First-principles data

| Formula | System | Method | Remark | Result |
|---|---|---|---|---|
| Ge (Fd-3m) with Be on 0.781% of the Ge sites (3.4×10²⁰ cm⁻³) | periodic array of neutral dopants, at the undoped r2SCAN lattice, no spin-orbit coupling, conduction band edge taken at L | DFT-r2SCAN | not checked against measurements | shift of the valence band edge on doping (aligned at the host's cores) 0.080 eV; spectral weight kept by the valence band edge 97 %; share of the valence band edge on Be 1.2 %; shift of the conduction band edge on doping (aligned at the host's cores) 0.043 eV; spectral weight kept by the conduction band edge 98 %; share of the conduction band edge on Be 0.2 % |
| MgZnO2 (Pmc21) with Sn on 3.12% of the Zn sites (6.6×10²⁰ cm⁻³) | ordered alloy, periodic array of neutral dopants, at the undoped r2SCAN lattice, no spin-orbit coupling | TASK on r2SCAN geometries | not checked against measurements | shift of the valence band edge on doping (aligned at the host's cores) -0.013 eV; spectral weight kept by the valence band edge 95 %; share of the valence band edge on Sn 0.0 % |
| AlN (P63mc) with O on 6.25% of the N sites (3.0×10²¹ cm⁻³) | periodic array of neutral dopants, at the undoped r2SCAN lattice, no spin-orbit coupling | DFT-r2SCAN | not checked against measurements | shift of the valence band edge on doping (aligned at the host's cores) -0.142 eV; spectral weight kept by the valence band edge 96 %; share of the valence band edge on O 1.5 %; shift of the conduction band edge on doping (aligned at the host's cores) -0.662 eV; spectral weight kept by the conduction band edge 74 %; share of the conduction band edge on O 12 % |
| bromine-doped 2H-MoSe2 (P63/mmc) at a doping level of 6.7×10²⁰ atoms/cm³ (2.08% Se-site substitution) | bulk layered host at its undoped r2SCAN+rVV10 lattice constants, regularly spaced neutral dopants, without spin-orbit effects | LAK on r2SCAN+rVV10 geometries | not checked against measurements | shift of the valence band edge on doping (aligned at the host's cores) -0.026 eV; spectral weight kept by the valence band edge 99 %; share of the valence band edge on Br 0.1 %; shift of the conduction band edge on doping (aligned at the host's cores) -0.066 eV; spectral weight kept by the conduction band edge 91 %; share of the conduction band edge on Br 1.7 % |
| Mn-doped 4H-SiC (P6₃mc, 3.0×10²¹ cm⁻³, 6.25% of C sites substituted) | periodic array of neutral dopants, hexagonal site beside 4 Si, at the undoped r2SCAN lattice, site symmetry m, no SOC | LAK on r2SCAN geometries | not checked against measurements; another form is close in energy, and other methods may prefer it | shift of the valence band edge on doping (aligned at the host's cores) -0.205 eV; spectral weight kept by the valence band edge 69 %; share of the valence band edge on Mn 4.8 %; spin splitting of the valence band edge (minority minus majority) -0.003 eV |
| BP (F-43m) with 3.12% of the B atoms replaced by Be (1.3×10²¹ cm⁻³) | neutral dopants arranged periodically, fixed undoped r2SCAN cell, without spin-orbit interaction | DFT-r2SCAN | not checked against measurements | shift of the valence band edge on doping (aligned at the host's cores) 0.161 eV; spectral weight kept by the valence band edge 94 %; share of the valence band edge on Be 2.9 %; shift of the conduction band edge on doping (aligned at the host's cores) 0.092 eV; spectral weight kept by the conduction band edge 98 %; share of the conduction band edge on Be 0.8 % |
| 2H-MoTe2 (P63/mmc) with Re on 3.12% of the Mo sites (4.1×10²⁰ cm⁻³) | bulk layered crystal, periodic array of neutral dopants, at the undoped r2SCAN+rVV10 lattice, site symmetry mm2, no spin-orbit coupling | TASK on r2SCAN+rVV10 geometries | not checked against measurements; another form is close in energy, and other methods may prefer it | shift of the valence band edge on doping (aligned at the host's cores) -0.012 eV; spectral weight kept by the valence band edge 93 %; share of the valence band edge on Re 2.8 %; spin splitting of the valence band edge (minority minus majority) 0.037 eV; shift of the conduction band edge on doping (aligned at the host's cores) -0.026 eV; spectral weight kept by the conduction band edge 78 % |
| ZnSe (space group F-43m) doped with 3.4×10²⁰ cm⁻³ P occupying 1.56% of the Se sublattice | neutral dopants arranged periodically, fixed undoped r2SCAN cell, without spin-orbit interaction | DFT-r2SCAN | not checked against measurements | shift of the valence band edge on doping (aligned at the host's cores) 0.093 eV; spectral weight kept by the valence band edge 83 %; share of the valence band edge on P 8.1 %; shift of the conduction band edge on doping (aligned at the host's cores) 0.040 eV; spectral weight kept by the conduction band edge 99 %; share of the conduction band edge on P 0.7 % |
| GaSb (space group F-43m) doped with 2.7×10²⁰ cm⁻³ Si occupying 1.56% of the Ga sublattice | without spin-orbit coupling, r2SCAN+rVV10 cell size and shape kept as before doping, periodically spaced neutral dopants | DFT-r2SCAN | not checked against measurements | shift of the valence band edge on doping (aligned at the host's cores) -0.026 eV; spectral weight kept by the valence band edge 99 %; share of the valence band edge on Si 0.1 %; shift of the conduction band edge on doping (aligned at the host's cores) -0.091 eV; spectral weight kept by the conduction band edge 77 %; share of the conduction band edge on Si 4.1 % |